Sr2BiCuO6 (C2/m, No. 12) / r2SCAN / energy separation between the two highest valence bands: 0.56 eV
SrAgPuS3 (Cmcm) / r2SCAN / NN Ag–S separation: 2.50 angstrom / NN Pu–S separation: 2.84 angstrom / NN Sr–S separation: 2.98 angstrom
NiAl2Cl8 (C2/c) / r2SCAN+U+rVV10 / electron DOS effective mass: 20 m0 / conduction band effective density of states Nc at 300 K: 2.2e+21 cm^-3 / ΔE to next CB (same spin): 0.00 eV / mh*: 6.7 m0 / density of states effective mass of holes: 6.3 m0 / valence-band effective DOS at 300 K: 4e+20 cm^-3
FrInPb (P4/nmm, No. 129) / r2SCAN / E_form: -0.28 eV/atom